Computed values

bare MgO(100), reaction Mg* + SnCl4(g) → [1 Sn in Mg's place, with 2 Cl adsorbed]* + MgCl2(g) at a top Mg atom (originally bonded to 5 O), 1.41 nm² cell by r2SCAN+rVV10 (remark: not checked against measurements) -> ΔE$_{rxn}$ of the conversion 0.03 eV
bare Cr2O3(01-12), reaction Cr* + BCl3(g) → [1 B in Cr's place]* + CrCl3(g) at a top Cr atom (originally bonded to 5 O), 1.32 nm² cell by rev-vdW-DF2//r2SCAN+rVV10 (remark: not checked against measurements) -> ΔE$_{rxn}$ of the conversion 1.02 eV
adsorbate-free amorphous Al$_{2}$O$_{3}$, reaction Al* + HfCl4(g) → [1 Hf in Al's place, with 1 Cl adsorbed]* + AlCl3(g) at a top Al atom (originally bonded to 3 O), lateral cell area of 1.11 nm² by r2SCAN+rVV10 (remark: not checked against measurements; one patch of a glass that a learned potential made) -> ΔE$_{rxn}$ of the conversion -0.07 eV
bare amorphous HfO2, reaction Hf* + WCl6(g) → [1 W in Hf's place, with 2 Cl adsorbed]* + HfCl4(g) at a top Hf atom (originally bonded to 5 O), 1.19 nm² cell by ωB97M-V//r2SCAN+rVV10 (remark: not checked against measurements; one patch of a glass that a learned potential made) -> ΔE$_{rxn}$ of the conversion -3.90 eV
(111)-oriented Cu$_{2}$O with a clean surface, reaction Cu* + TiCl4(g) → [1 Ti in Cu's place, with 3 Cl adsorbed]* + CuCl(g) at a top Cu atom (originally bonded to 1 O), lateral cell area of 1.24 nm² by HSE06-D3(BJ)//r2SCAN+rVV10 (remark: not checked against measurements; a state may be metastable) -> ΔE$_{rxn}$ of the conversion -2.12 eV
Ga$_{2}$O$_{3}$(010) (β phase, bare surface), reaction Ga* + TiCl4(g) → [1 Ti in Ga's place, with 1 Cl adsorbed]* + GaCl3(g) at a top Ga atom (originally bonded to 3 O), lateral cell area of 1.37 nm² by RPBE//r2SCAN+rVV10 (remark: not checked against measurements; the surface is metastable, as it has a lower form) -> ΔE$_{rxn}$ of the conversion -1.80 eV
clean rutile TiO$_{2}$(110) surface, reaction Ti* + SiCl4(g) → [1 Si in Ti's place]* + TiCl4(g) at a top Ti atom (originally bonded to 5 O), lateral cell area of 1.15 nm² by RPBE//r2SCAN+rVV10 (remark: not checked against measurements; sensitive to the slab's thickness) -> ΔE$_{rxn}$ of the conversion -0.36 eV
bare bixbyite In2O3(111), reaction In* + TaCl5(g) → [1 Ta in In's place, with 2 Cl adsorbed]* + InCl3(g) at a top In atom (originally bonded to 5 O), 1.78 nm² cell by ωB97M-V//r2SCAN+rVV10 (remark: not checked against measurements) -> ΔE$_{rxn}$ of the conversion -4.44 eV
bare rutile SnO2(110), reaction Sn* + 2 BCl3(g) → [2 B in Sn's place, with 2 Cl adsorbed]* + SnCl4(g) at a top Sn atom (originally bonded to 5 O), 1.29 nm² cell by rev-vdW-DF2//r2SCAN+rVV10 (remark: not checked against measurements; sensitive to the slab's thickness) -> ΔE$_{rxn}$ of the conversion -3.88 eV
pristine monoclinic ZrO$_{2}$($\bar{1}$11), reaction Zr* + SiCl4(g) → [1 Si in Zr's place]* + ZrCl4(g) at a top Zr atom (originally bonded to 6 O), lateral cell area of 1.33 nm² by rev-vdW-DF2//r2SCAN+rVV10 (remark: not checked against measurements) -> ΔE$_{rxn}$ of the conversion 0.85 eV
bare bixbyite Y2O3(111), reaction Y* + HfCl4(g) → [1 Hf in Y's place, with 1 Cl adsorbed]* + YCl3(g) at a top Y atom (originally bonded to 5 O), 1.94 nm² cell by HSE06-D3(BJ)//r2SCAN+rVV10 (remark: not checked against measurements) -> ΔE$_{rxn}$ of the conversion -2.00 eV
bare wurtzite ZnO(10-10), reaction Zn* + SiF4(g) → [1 Si in Zn's place, with 2 F adsorbed]* + ZnF2(g) at a top Zn atom (originally bonded to 3 O), 1.34 nm² cell by r2SCAN+rVV10 (remark: not checked against measurements) -> ΔE$_{rxn}$ of the conversion 0.75 eV